DFT results

Experimentally, YTaO4 (phase not stated) has an optical gap of 5.1 eV (undoped, absorption and luminescence spectra). PBEsol gives YTaO4 (space group P21) (+2% biaxial strain in the (001) plane) a theoretical electronic band gap of 3.0 eV.
PBEsol gives ZrTi2N3 (space group P2/m) (+1.2% uniaxial strain along [010]) a theoretical electronic band gap of 0.0 eV.
PBE predicts that pyrochlore Y$_2$Mn$_2$O$_7$ (spins alternating (001) planes) has a theoretical electronic band gap of 1.1 eV.
Measurements on Mn3Ga (tetragonal DO22, I4/mmm) find a band gap of 0 eV (a metal, no gap). MS2 gives cubic Mn$_3$Ga (space group Fm$\bar{3}$m, #225) (spins alternating (110) planes) a theoretical electronic band gap of 0.0 eV.
PBE0 predicts that Mg$_4$PbSiO$_8$ (space group F$\bar{4}$3m, #216) has a theoretical electronic band gap of 4.1 eV.
PBEsol predicts that Mg$_3$Al$_2$N$_4$ (space group C2/c, #15) (-2.25% biaxial strain in the (010) plane) has a theoretical electronic band gap of 2.9 eV.
revPBE gives Ni4HCl (space group P-1) (on the lattice of V4HCl) a theoretical electronic band gap of 0.0 eV.
GW (G0W0 from PBEsol) predicts that O3-NaScO$_2$ (space group R$\bar{3}$m, #166) (+3% biaxial strain in the (0001) plane) has a theoretical electronic band gap of 6.4 eV.